ReFeSr2O6 [I4/m], (100) surface plane, film thickness 8.3 Å / HSE06 (remark: doubtful) / largest local magnetic moment (spin contribution): 4.021 μ_B
Sr2FeAuO6 [R-3], (11-20) surface, 5.6 Å film / HSE06 (remark: not the ground state) / largest local magnetic moment (spin contribution): 2.712 μ_B
Mo2TlO2Cl7 [Pmmn] / rev-vdW-DF2 / largest local magnetic moment (spin contribution): 0.791 μ_B
Bi2NiF8 [C2/m] / HISS (remark: not the ground state) / largest local magnetic moment (spin contribution): 1.826 μ_B
CoMgO3 [R-3], (0001) surface plane, film thickness 13.5 Å / HSE06 / largest local magnetic moment (spin contribution): 1.045 μ_B
FeAgCs2Cl6 double perovskite, (110) surface plane, film thickness 14.3 Å / r2SCAN (remark: not the ground state) / largest local magnetic moment (spin contribution): 4.021 μ_B
VGdO4, (100)-oriented slab, around 7 Å in thickness / EV93 / largest local magnetic moment (spin contribution): 6.754 μ_B
LiCrGe2O6 [C2/c], (001) surface, 10.2 Å film / HSE06 / largest local magnetic moment (spin contribution): 2.535 μ_B
NbFeBa2O6 [Fm-3m] / PBEsol+SOC (remark: not the ground state) / largest local magnetic moment (spin contribution): 3.934 μ_B / maximum absolute site-resolved orbital moment m_orb: 0.025 μ_B
Co2Te2ClBr [Pmm2] / r²SCAN+rVV10 / largest local magnetic moment (spin contribution): 0.319 μ_B
beta-Co2P2O7, (110) surface plane, film thickness 5.0 Å / HSE12 / largest local magnetic moment (spin contribution): 2.702 μ_B
CoAs2O6 [P-31m], (10-11) surface, 12.1 Å film / HISS (remark: not the ground state) / largest local magnetic moment (spin contribution): 2.759 μ_B
thortveitite-type Mn2As2O7, (110) surface plane, film thickness 10.4 Å / HSE12 (remark: not the ground state) / largest local magnetic moment (spin contribution): 4.639 μ_B
SnNi2O4 [Fd-3m] / r2SCAN / largest local magnetic moment (spin contribution): 1.656 μ_B / ν (Hill average): 0.359 / polycrystalline longitudinal sound velocity: 6.439 km s⁻¹ / polycrystalline transverse sound velocity: 3.022 km s⁻¹ / θD from elastic constants: 454.0 K
MnTlSbI6 [P312], (11-20) surface plane, film thickness 7.5 Å / HSE06 / largest local magnetic moment (spin contribution): 4.613 μ_B
CrBr2 [P42/mnm], (001) surface plane, film thickness 9.4 Å / vdW-DF2 / largest local magnetic moment (spin contribution): 3.753 μ_B